{"compound": "TaNbN2", "space_group": "P-6, no. 174", "method": "DFT (PBEsol)", "lattice constant a [Å]": 5.189, "lattice constant c [Å]": 5.786, "density [g/cm³]": 11.15, "mean distance to the nearest neighbour [Å]": 2.075, "shortest distance from Nb to its first shell of neighbours [Å]": 2.041, "longest distance from Nb to its first shell of neighbours [Å]": 2.168}
{"compound": "Hf2SnSiO8", "space_group": "I-4m2", "system": "-4.5% biaxial strain in the (110) plane", "method": "DFT (PBEsol)", "theoretical smallest direct gap [eV]": 3.863}